## trigonal Ti6Sn2O (space group No. 164), neutral O self-interstitial (O_i), 27-atom host supercell, chemical potentials taken from the elemental phases
r2SCAN meta-GGA results
formation energy: -3.31 eV

## Zr4AuGaN2 (space group P-6m2), neutral Ga vacancy, 32-atom cell, from the pure elements
SevenNet-l3i5 (machine-learned potential) results
formation energy: 2.22 eV

## monoclinic HfTiGe2O8 (space group No. 8), neutral Ge self-interstitial (Ge_i), 36-atom host supercell, chemical potentials taken from the elemental phases
r2SCAN+rVV10 results
formation energy: 4.06 eV

## Ga2PAs (space group P21/m), neutral P vacancy, 32-atom cell, from the pure elements
HSE06 hybrid DFT results
remark: doubtful: it includes the strain energy of another functional's geometry
formation energy: 2.53 eV